Computed values

- bare Mo(110), reaction HfCl4 → HfCl3* + Cl* at a full inhibitor layer of aniline (bound by aniline → C6H6N* + ½ H2; 2.6 per nm²), 1.54 nm² cell: rev-vdW-DF2//r2SCAN+rVV10 (remark: not checked against measurements; the inhibitors move aside, over an unknown barrier) ΔE_rxn (separated reactants → adsorbed products) -0.32 eV
- bare Ru(0001) slab, reaction Hf(NO3)4 → HfN4O12* (with its ring open) at a full inhibitor layer of aniline (bound by aniline → C6H6N* + ½ H2; 1.9 per nm²), less one molecule per cell,, 1.57 nm² cell: optB88-vdW//r2SCAN+rVV10 (remark: not checked against measurements; other bonds change too) ΔE_rxn (separated reactants → adsorbed products) -7.06 eV
- hydroxylated rutile SnO₂(110) with terminal OH at 4.7 nm⁻² and bridging OH at 4.7 nm⁻², reaction O-H* + HfCl4 → O-HfCl3* + HCl (first ligand exchange), 1.29 nm² cell: RPBE//r2SCAN+rVV10 (remark: not checked against measurements; sensitive to the slab's thickness) reaction energy with both reactants and products at infinite separation 0.20 eV, E(adsorbed products) − E(separated reactants), before desorption 0.34 eV, ΔE_des of the gaseous product -0.15 eV
- methylated amorphous SiO₂ with 2.8 Si-CH₃/nm² and 1.4 OH/nm² (model of SiOCH), reaction OH* + BuSH → SBu* + H2O (BuSH = butanethiol), 1.45 nm² cell: ωB97M-V//r2SCAN+rVV10 (remark: not checked against measurements; one patch of a glass that a learned potential made; the slab may have a lower form) ΔE_rxn (separated reactants → adsorbed products) -0.04 eV, reaction energy to the fully separated products, referenced to the separated reactants 0.24 eV, gaseous product desorption energy 0.28 eV
- surface reaction CHCH₂OH_ads → CCH₂OH_ads + H_ads on single-crystal Ir(111): r2SCAN+rVV10//rev-vdW-DF2 (remark: not checked against measurements) energy change of the surface reaction, each species adsorbed on its own -0.45 eV
- bare NiSi(010) slab cut from the Pnma cell with b as its shortest edge, reaction SiMe3(NMe2) → C5H14NSi* + H* (by C-H scission; SiMe3(NMe2) = (dimethylamino)trimethylsilane), 1.13 nm² cell: RPBE//r2SCAN+rVV10 (remark: not checked against measurements; the slab has a lower form) ΔE_rxn (separated reactants → adsorbed products, surface annealed) 0.93 eV
- the reaction SiCl2I* → SiCl2* + I* on Si-terminated tetragonal MoSi2(112): r2SCAN+rVV10//rev-vdW-DF2 (remark: not checked against measurements) energy change of the surface reaction, each species adsorbed on its own -0.45 eV
- otherwise H-covered Si(001)-2×1, reaction SiH2(g) → SiH2* (addition to dangling bonds; the Si atom bridges the two sites) at the two atoms of one dimer (bare Si and bare Si), 2.36 nm² cell: rev-vdW-DF2//r2SCAN+rVV10 (remark: not checked against measurements; a structure isn't fully relaxed) reaction energy relative to the separated reactants -3.43 eV
- the reaction SiHCl3* → SiCl3* + H* on Co/Si-terminated CoSi(100) precovered with 7.7 O per nm², 1.17 nm² cell: optB88-vdW//rev-vdW-DF2 (remark: not checked against measurements; the surface itself rearranges; the layer rearranges into a lower form than its reference; an adsorbed state may be short-lived; it may split as it lands; the layer has a lower arrangement that the search missed) energy change of the surface reaction, each species adsorbed on its own -1.09 eV
- splitting of SiI₃CH₂CHCH₂* into CH₂CHCH₂* and SiI₃* on the NiSi₂(111) surface with silicon as the outermost layer: rev-vdW-DF2 (remark: not checked against measurements) energy change of the surface reaction, each species adsorbed on its own -0.70 eV
- OH-terminated amorphous Ta₂O₅ (4.7 OH nm⁻²), reaction O-H* + Hf(NO3)4 → O-Hf(NO3)3* + HNO3, 1.27 nm² cell: rev-vdW-DF2//r2SCAN+rVV10 (remark: not checked against measurements; one patch of a glass that a learned potential made; the slab has a lower form) ΔE_rxn (separated reactants → adsorbed products) -0.89 eV, reaction energy to the fully separated products, referenced to the separated reactants -0.75 eV, gaseous product desorption energy 0.14 eV
- surface reaction C₂H₅_ads → CH₃CH_ads + H_ads on single-crystal Rh(111): r2SCAN+rVV10//rev-vdW-DF2 (remark: not checked against measurements; the slab's lower magnetic state isn't used) energy change of the surface reaction, each species adsorbed on its own -0.46 eV